A C interstitial defect in monoclinic hafnium oxide (charge +2, atom: C with 2 O at 1.32 to 1.34 Å and 2 Hf at 2.35 to 2.62 Å, part of the defect) was studied in r2SCAN ΔSCF (remark: such values missed their lab check; less sure, as charge may have moved towards the hole), where its ΔE_B(C 1s) relative to C_i (q = +4) equals -3.51 eV and its final-state screening term in ΔE_B(C 1s) relative to C_i(q = +4) equals -0.45 eV.

A C atom (bonded to 3 H and N; C-N 1.47 Å; one of 6 alike) of intact adsorbed Ti(NMe2)4 on bare RuAl(110) (coverage 1.00 per nm²) was studied in r2SCAN ΔSCF on r2SCAN+rVV10 geometries (remark: not checked against measurements), where its ΔE_B(C 1s) vs. gas-phase Ti[N(CH3)2]4 (C bonded to 3 H and N) after adding Φ of the adsorbate-free surface to the Fermi-referenced E_B equals -0.72 eV, its initial-state part of the C 1s shift (relative to C bonded to 3 H and N in gaseous Ti(NMe2)4, after adding the adsorbate-free surface's work function) equals 1.44 eV and its final-state (screening) part of the C 1s shift (relative to C bonded to 3 H and N in gaseous Ti(NMe2)4, after adding the adsorbate-free surface's work function) equals -2.16 eV.